Q: What does r2SCAN meta-GGA give for V<sub>12</sub>AuAg<sub>11</sub>F<sub>72</sub> (space group P2/m, No. 10)?
A: The volume per atom is 14.3 Å3/atom.

Task: estimate the r2SCAN meta-GGA result for Pt<sub>2</sub>NiP<sub>6</sub> (space group Pnnm, No. 58).
Answer: volume per atom 15.3 Å3/atom

Q: What does r2SCAN meta-GGA give for NiCu<sub>2</sub>Si (space group F-43m, No. 216)?
A: The volume per atom is 11.2 Å3/atom.

Task: estimate the r2SCAN meta-GGA result for PtSrSi (space group P2<sub>1</sub>3, No. 198).
Answer: volume per atom 23.0 Å3/atom

Q: What does r2SCAN+D4 give for CdN<sub>2</sub>H<sub>6</sub>F<sub>2</sub> (space group C2/m, No. 12)?
A: The volume per atom is 8.7 Å3/atom.

Q: What does r2SCAN meta-GGA give for Ti<sub>3</sub>GeO<sub>8</sub> (space group P-4m2, No. 115)?
A: The volume per atom is 11.2 Å3/atom.

Task: estimate the r2SCAN+rVV10 result for KBa3Ga5Se10Cl2 (space group P1).
Answer: volume per atom 27.6 Å3/atom

Q: What does HSE06 hybrid DFT give for In<sub>15</sub>Y<sub>15</sub>CaSiO<sub>48</sub> (space group P1, No. 1)?
A: The volume per atom is 12.7 Å3/atom.

Task: estimate the r2SCAN meta-GGA result for D022 titanium trialuminide (space group I4/mmm, No. 139).
Answer: volume per atom 15.7 Å3/atom

Task: estimate the r2SCAN+rVV10 result for AlInP<sub>2</sub> (space group I-42d, No. 122).
Answer: volume per atom 22.7 Å3/atom

Task: estimate the r2SCAN meta-GGA result for InCuO<sub>3</sub> (space group P6<sub>3</sub>/mmc, No. 194).
Answer: volume per atom 11.3 Å3/atom

Q: What does rev-vdW-DF2 give for MgCo2Ga4Ge (space group P2)?
A: The volume per atom is 15.8 Å3/atom.

Q: What does r2SCAN meta-GGA give for RhCo<sub>2</sub> (space group C2/m, No. 12)?
A: The volume per atom is 12.1 Å3/atom.

Task: estimate the r2SCAN+rVV10 result for Bi<sub>5</sub>AgNi<sub>4</sub> (space group Cmcm, No. 63).
Answer: volume per atom 20.2 Å3/atom

Q: What does r2SCAN meta-GGA give for NiZrTe2 (space group P3m1)?
A: The volume per atom is 26.9 Å3/atom.

Task: estimate the HSE06 hybrid DFT result for pyroxene-type GaBiO<sub>3</sub>.
Answer: volume per atom 14.0 Å3/atom

Q: What does r2SCAN+rVV10 give for Ac<sub>2</sub>SbAs (space group R-3m, No. 166)?
A: The volume per atom is 35.8 Å3/atom.

Task: estimate the r2SCAN meta-GGA result for Rb2CuNbOTe3 (space group P21/c).
Answer: volume per atom 33.8 Å3/atom

Task: estimate the r2SCAN meta-GGA result for ZnCu<sub>4</sub>AgO<sub>8</sub> (space group C2/m, No. 12).
Answer: volume per atom 11.3 Å3/atom

Q: What does r2SCAN meta-GGA give for CaHf15O31 (space group P1)?
A: The volume per atom is 12.0 Å3/atom.

Task: estimate the r2SCAN+rVV10 result for Bi<sub>2</sub>Sn<sub>4</sub>Cu<sub>5</sub> (space group P-3m1, No. 164).
Answer: volume per atom 20.3 Å3/atom

Q: What does r2SCAN meta-GGA give for CuSrSi (space group Immm, No. 71)?
A: The volume per atom is 22.7 Å3/atom.

Q: What does GGA-PBEsol give for LaYO2 (space group R-3m)?
A: The volume per atom is 18.7 Å3/atom.

Task: estimate the r2SCAN meta-GGA result for AlMn<sub>2</sub>Te<sub>4</sub> (space group Pnma, No. 62).
Answer: volume per atom 28.6 Å3/atom